chalcopyrite ZnSiAs2 (I-42d) by r2SCAN => B0 77 GPa
triclinic Na2TlAs5S9 (P1) by r2SCAN => electronic contribution to the dielectric constant from r2SCAN 6.42
VReO6 (C2) by r2SCAN => crystallographic density Dx 5.45 g/cm³, decomposition energy ΔEd (compound minus competing phases) 23 meV per atom, cohesive energy (E_coh) 5.64 eV per atom
orthorhombic silicon diphosphide (Pnma) by r2SCAN, of the electrons alone, at long wavelengths => double refraction 0.558, refractive index (RI) 2.922
hexagonal KZnSb (P6_3/mmc) by r2SCAN+rVV10 => power loss per hot electron to polar optical phonons 0.223 eV/ps, Fröhlich phonon emission time of a hot electron 50.8 fs, hot-carrier effective mass for electrons 0.111 mₑ, Fröhlich cooling rate of a hot hole 0.420 eV/ps, inverse POP emission rate of hot holes 26.5 fs, hot-hole mass 0.393 mₑ
trigonal LiLa6Al3Se14 (P3) by HSE06 => calculated minimum direct energy gap 3.03 eV
monoclinic MgTi2O2(PO4)2 (P2_1/c) by r2SCAN+rVV10 => mean atomic volume 11.4 Å3/atom
rock-salt YS (Fm-3m) by PBEsol, fully quasi-harmonic => mean linear thermal expansion coefficient at room temperature (full QHA, PBEsol) 11.7 10⁻⁶/K
orthorhombic BaFe2N2 (Ibam) by PBEsol => E_form -0.47 eV per atom
rhombohedral Tl6UO12 (R-3), temperature: 300 by Boltzmann equation in PET-OMat, on a structure that the potential relaxed and DFT didn't => MLIP-BTE ⟨κ_lat⟩ at room temperature 1.63 W m-1 K-1, largest eigenvalue of the κl tensor at room temperature (MLIP + BTE) 1.95 W m-1 K-1, lattice thermal conductivity along the least conductive direction at room temperature (BTE, machine-learned potential) 1.47 W m-1 K-1, MLIP-based Boltzmann-transport lattice thermal conductivity anisotropy (highest/lowest direction) at room temperature 1.33, mean phonon thermal conductivity κph at room temperature for isotopically pure material (Boltzmann transport, machine-learned force field) 1.63 W m-1 K-1, average fractional linewidth Γ/ω at room temperature from the phonon BTE with an ML potential 6.5 %
monoclinic LiBaBS3 (P2_1/c) by r2SCAN+rVV10 with independent particles and HSE06's gap, at long wavelengths => static birefringence Δn (IPA) 0.218, long-wavelength refractive index (IPA) 2.15
CaGa2 (Imma) by r2SCAN => net spin moment 0.00 μB per atom